First-principles data

Ag2InGaTe4 in I-4, (001) surface, ending in half a plane of Te over AgGa, from the bulk band edges / r²SCAN+rVV10 / electron affinity 4.19 eV
MgCu2SiTe4 in I-42m, Si on the Mg site (Si(Mg)) / r²SCAN+rVV10 with HSE06 band edges (remark: further charges may be stable) / zero phonon line (electron capture at charge +1) 0.92 eV / relaxation energy (electron capture at charge +1) 0.28 eV / mean phonon energy (electron capture at charge +1) 20 meV / lower bound on the Huang Rhys factor (electron capture at charge +1) 14.6 / classical barrier to nonradiative capture (electron capture at charge +1) 0.35 eV / emission peak if radiative (electron capture at charge +1) 0.63 eV
Cu4MgY in F-43m, (1 0 0)-oriented surface, top layer a half layer of Mg, then 2 Cu / r2SCAN meta-GGA / surface energy 1.46 J/m²
TaAgS3 in Cmcm, S self-interstitial (S(i)), optimal growth conditions for forming the defect / r²SCAN with HSE06 band edges (remark: further charges may be stable) / formation energy with Fermi level in mid gap 1.59 eV
Al8Cu4Y in I4/mmm, neutral vacant Cu site (Va(Cu)), Cu-rich / r2SCAN meta-GGA / unrelaxed formation energy 1.08 eV / change of net moment 0.0 μB
Cu2Zn0.25Fe0.75SnS4 in I-42m, random mixed crystal / r2SCAN meta-GGA / mean sizes of spin moments in atomic spheres (Fe) 3.22 μB
bixbyite In2O3 in Ia-3, Ti-Mg pair (Ti(In)–Mg(In)) / HSE06 hybrid DFT / binding energy (positive if they attract) (Fermi level at mid-gap) 0.43 eV / binding energy (positive if they attract) (Fermi level at the conduction band's bottom) 0.43 eV / binding energy (positive if they attract) (between neutral defects) 2.27 eV
Sb2SeS2 in R-3m, vacant Se site (Va(Se)), optimal growth conditions for forming the defect / r²SCAN+rVV10 with HSE06 band edges (remark: further charges may be stable) / formation energy with Fermi level in mid gap -0.51 eV
Y4GeO8 in Pnma, N dopant on an O site (N(O)), 4c (0.4, 0.25, 0.31) / HSE06 hybrid DFT / transition level above valence band (+3/+2) 0.84 eV / transition level below conduction band (+3/+2) 4.16 eV / transition level above valence band (+2/+1) 0.96 eV / transition level below conduction band (+2/+1) 4.05 eV / transition level above valence band (+1/-1) 1.65 eV / transition level below conduction band (+1/-1) 3.35 eV
BiSiTe3 in P-31m, (0001)-oriented surface, top layer 3 Te, then Si, from the bulk band edges / r²SCAN+rVV10 / electron affinity 4.09 eV
HgCuAgSiS4 in I-4, vacant Ag site (Va(Ag)), optimal growth conditions for forming the defect / r²SCAN with HSE06 band edges / formation energy with Fermi level in mid gap 0.39 eV
4H-SiC, F-As pair (F(C)–As(Si)) / HSE06 hybrid DFT / transition level above valence band (+2/+1) 1.96 eV / transition level below conduction band (+2/+1) 1.18 eV / transition level above valence band (+1/0) 2.45 eV / transition level below conduction band (+1/0) 0.69 eV
layered monoclinic GeSe2, (0 0 1)-oriented surface, top layer 3 Se, then 2 Se, from the bulk band edges / r²SCAN+rVV10 / electron affinity 4.15 eV
Rh5Mg2GeB2 in P4/mbm, (1 1 0)-oriented surface, top layer B, then 2 Rh (out of MgRh2) and 2 Ge / r2SCAN meta-GGA / work function 5.03 eV
SrSiN2 in P21/c, Al dopant on a Si site (Al(Si)) / r²SCAN with HSE06 band edges (remark: further charges may be stable) / unpaired electrons (charge 0) 1 / unpaired electrons (charge -1) 0.00
ReTlO2F4 in P-421m / r²SCAN+rVV10 / layer electron affinity 5.61 eV / layer thickness between outermost nuclei 8.49 Å / layer strain when freed 1.9 % / layer spacing in the crystal 10.13 Å / shortest contact between layers 2.94 Å
NiBaO2 in Cmcm, F dopant on an O site (F(O)), optimal growth conditions for forming the defect / r²SCAN with HSE06 band edges / formation energy with Fermi level at valence band top (charge +1) 0.45 eV / formation energy with Fermi level at valence band top (charge 0) 1.78 eV / formation energy with Fermi level at valence band top (charge -1) 3.24 eV
In3AlSb4 in I-42m, In vacancy, site 2a at 0 0 0 / r²SCAN+rVV10 with HSE06 band edges / emission width at 300 K (hole capture at charge 0) 0.30 eV
sapphire (Al2O3), Si-Mg pair (Si(Al)–Mg(Al)) / HSE06 hybrid DFT (remark: some electrons of Mg_Al–Si_Al(-4) may be the host's own) / net spin moment (charge -4) 0 μB
Al2Mg in I41/amd, (1 0 3)-oriented surface, top layer Al2Mg, then Al2Mg, pattern: 2 of 2 that end so / r2SCAN meta-GGA / surface energy 1.01 J/m²
ErSF in P4/nmm, (1 0 0)-oriented surface, top layer ErSF, then ErSF, from the bulk band edges / HSE06 hybrid DFT (remark: 4f levels left out) / electron affinity 3.92 eV
NdTlP2S7 in P21/c, (1 1 0)-oriented surface, top layer S, then TlS / r²SCAN+rVV10 / surface energy 0.31 J/m²
Cr2Ag2GeS6 in C2/m, (1 3 -1)-oriented surface, top layer 3 S, then Ag2Cr2Ge, from the bulk band edges / HSE06 hybrid DFT / electron affinity 4.23 eV
Ga2InTe3 in C2/m, N dopant on a Te site (N(Te)), Wyck. 4i, x/a = 0.15, y/b = 0, z/c = 0.05 / r²SCAN+rVV10 with HSE06 band edges / zero phonon line (electron capture at charge 0) 1.39 eV / relaxation energy (electron capture at charge 0) 0.23 eV / mean phonon energy (electron capture at charge 0) 26 meV / lower bound on the Huang Rhys factor (electron capture at charge 0) 8.7 / classical barrier to nonradiative capture (electron capture at charge 0) 1.47 eV / emission peak if radiative (electron capture at charge 0) 1.16 eV
ZnCd2Se2S in Cmc21, N dopant on a Se site (N(Se)) / HSE06 hybrid DFT (remark: further charges may be stable) / transition level above valence band (0/-1) 0.24 eV / transition level below conduction band (0/-1) 1.78 eV
Ca3AsCl3 in Pm-3m, Cl self-interstitial (Cl(i)), optimal growth conditions for forming the defect / r²SCAN+rVV10 with HSE06 band edges (remark: further charges may be stable) / formation energy with Fermi level in mid gap 0.92 eV
Zn5Ag3 in Cmmm, (0 1 0)-oriented surface, top layer Ag, then 2 Zn / r2SCAN meta-GGA / work function 4.66 eV
delta-HgTi3, (1 0 0)-oriented surface, top layer TiHg, then 2 Ti and, on the other side, top layer 2 Ti, then TiHg / r2SCAN meta-GGA / mean surface energy 1.85 J/m² / mean tensile surface stress averaged over directions 0.0 N/m
beta-Ga2O3 in C2/m, Li-Ca pair (Li(i)–Ca(Ga)) / HSE06 hybrid DFT / net spin moment (charge +1) 1 μB / net spin moment (charge 0) 0 μB
Tl3La5 in I4/mcm, (1 0 0)-oriented surface, top layer La, then Tl / r2SCAN meta-GGA / outer atoms move out from slab middle (La) -0.34 Å
Pd6Mg5Si in Cmmm, (0 2 1)-oriented surface, top layer a half layer of Mg, then Pd / r2SCAN meta-GGA / work function 3.71 eV
IrSc6O12 in R-3, (10-11)-oriented surface, top layer 2 O, then Sc / r2SCAN meta-GGA / outer atoms move out from slab middle (O) -0.06 Å